Crystal & Symmetry & Method & Smallest direct bandgap in single-shot GW (G₀W₀) with spin–orbit effects [eV] & Theoretical E$_g$,dir − E$_g$ (G0W0+SOC) [eV] \\
\hline
ZnBe$_2$I$_4$Br$_2$ & Ibam & G0W0 from r2SCAN (with r2SCAN's spin-orbit coupling added) & 5.42 & 0.00 \\
Cs$_2$AuF & Cmcm & G0W0 from r2SCAN (with r2SCAN's spin-orbit coupling added) & 3.03 & 0.00 \\